Calculated properties

orthorhombic Ir<sub>4</sub>Ni<sub>2</sub>Pd<sub>3</sub> [Immm, no. 71] was studied in r2SCAN-L (remark: doubtful: it includes the strain energy of another functional's geometry), where its formation energy referenced to the I4/mmm phases of Ir<sub>4</sub>Ni<sub>5</sub> and Ir<sub>4</sub>Pd<sub>5</sub> equals 30.67 meV/atom.